Simulation summary

Calculations on zinc-blende GeSi with r²SCAN's harmonic phonons yield a zero-point renormalization of the band gap at fixed lattice parameters (r2SCAN phonons) of -54 meV and a band gap renormalization at 300 K (fixed lattice, r2SCAN phonons) of -105 meV. With r²SCAN's harmonic phonons, we obtain for SrAu2O4 in I41/a a zero-point renormalization of the band gap at fixed lattice parameters (r2SCAN phonons) of -271 meV and a band gap renormalization at 300 K (fixed lattice, r2SCAN phonons) of -384 meV.